PBEsol gives Fe3Pt2 (P-3m1) (on the lattice of Fe3Ni2) a net magnetization of 1.75 μB per atom.

PBEsol gives FeCo8 (I4/mmm) (+1% uniaxial strain along [100]) a net magnetization of 1.71 μB per atom.

HSE06 gives CoAg3Cu4 (P2/m) a net magnetization of 0.25 μB per atom.

PBEsol gives rhombohedral HoLiO2 (No. 166) a net magnetization of 1.00 μB per atom.

r2SCAN gives rhombohedral CaIrLa2O6 (No. 148) (same cell size and shape as CaLa2CoO6) a net magnetization of 0.10 μB per atom.

LDA predicts that tetragonal CoLaZn6 (No. 123) (remark: not the ground state; doubtful) has a net magnetization of 0.06 μB per atom.

LAK predicts that rhombohedral Bi2CaFeO6 (No. 146) has a net magnetization of 0.20 μB per atom.

HSE06 predicts that trigonal Co3MoRu6 (No. 156) (+2% (10-10) biaxial strain) has a net magnetization of 0.68 μB per atom.

r2SCAN predicts that RuCo2GeSi2 (Amm2) (+2% uniaxial strain along [001]) has a net magnetization of 0.31 μB per atom.

r2SCAN predicts that orthorhombic AgFe2GaTe4 (No. 39) (remark: not the ground state) has a net magnetization of 0.96 μB per atom.

WC gives monoclinic AgCo2Ni5 (No. 3) (+0.75% (001) biaxial strain) a net magnetization of 0.80 μB per atom.

SCAN predicts that Fe3Ge (Pm-3n) has a net magnetization of 2.00 μB per atom. Measurements on Fe3Ge (hexagonal D0_19 (ε), P63/mmc) find a saturation moment per atom of 1.65 μB (0 K).

rev-vdW-DF2 predicts that MgIr2CoC (P4/mmm) has a net magnetization of 0.10 μB per atom.

r2SCAN+rVV10 gives NiGeO3 (R32) a net magnetization of 0.40 μB per atom.

r2SCAN predicts that VO2 (Cmcm) (+2.25% biaxial strain in the (001) plane) has a net magnetization of 0.33 μB per atom.

TASK gives tetragonal CoPdPt2 (No. 123) a net magnetization of 0.82 μB per atom.